## Cd2PbSiPAs3 (P1)
SevenNet-0 (machine-learned potential) results
bulk modulus B: 45 GPa

## La2CdAl7 (P4mm)
HISS results
bulk modulus B: 73 GPa

## BaMgZn2 (Amm2)
PBEsol results
bulk modulus B: 27 GPa

## In3Ga3Al2As8 (R3m)
PBEsol results
bulk modulus B: 63 GPa

## Mg4Mn3RuAl4 (Immm)
r2SCAN results
remark: doubtful
bulk modulus B: 63 GPa

## CaZn2O3 (P6_3mc)
PET-MAD-S 1.6 (machine-learned potential) results
bulk modulus B: 113 GPa

## ZnIn2ZrN4 (I-4)
PBEsol0 results
bulk modulus B: 158 GPa

## dihafnium nitride (R-3m)
PET-OMAD-S (machine-learned potential) results
bulk modulus B: 176 GPa

## PbSi7C8 (F-43m)
GFN1-xTB (tight binding) results
bulk modulus B: 192 GPa

## CsRb3Cu2O4 (Amm2)
SevenNet-l3i5 (machine-learned potential) results
bulk modulus B: 22 GPa

## Sc2InSb (R-3m)
HSE06 results
bulk modulus B: 61 GPa

## Cs2RbIrH6 (Fm-3m)
BEEF-vdW results
bulk modulus B: 21 GPa

## ZnIn2SnO6 (R3)
PBEsol+D3 results
bulk modulus B: 161 GPa

## Al2IBr (C2/m)
rVV10 results
bulk modulus B: 17 GPa

## Ba5SeS3Te (Cm)
PBEsol results
bulk modulus B: 41 GPa

## CaVSb2 (R3m)
PBEsol results
remark: doubtful: it relaxed to a cell whose proportions differ from the given one's by over 8%
bulk modulus B: 58 GPa